| Compound | Symmetry | System | Method | Result |
|---|---|---|---|---|
| Ba2SrTi3O9 | P4/mmm | -0.5% strain applied along the [001] axis | PBE | a-axis lattice constant 3.997 Å; c 11.91 Å; crystal density 5.668 g/cm^3; nearest-neighbor distance averaged over all atoms 2.149 Å; shortest O–neighbor distance in the first coordination shell 1.937 Å; longest O–neighbour distance in the first coordination sphere 2.014 Å |
| HfWO5 | Pmm2 | - | PBEsol | a-axis lattice constant 3.846 Å; unit-cell edge length b 13.20 Å; c 3.868 Å; crystal density 7.481 g/cm^3; nearest-neighbor distance averaged over all atoms 1.889 Å |
| AuCuSn2 | P3m1 | (0001) biaxial strain, ε = -1.2% | r²SCAN | a-axis lattice constant 4.205 Å; c 16.00 Å; crystal density 10.12 g/cm^3; nearest-neighbor distance averaged over all atoms 2.662 Å; shortest Au–neighbor distance in the first coordination shell 2.650 Å; longest Au–neighbour distance in the first coordination sphere 2.911 Å |
| La2Ni2Ga3Al | Amm2 | (010) biaxial strain, ε = -1.5% | PBEsol | a-axis lattice constant 4.116 Å; unit-cell edge length b 4.271 Å; c 17.27 Å; crystal density 6.905 g/cm^3; nearest-neighbor distance averaged over all atoms 2.586 Å; shortest La–neighbor distance in the first coordination shell 3.162 Å |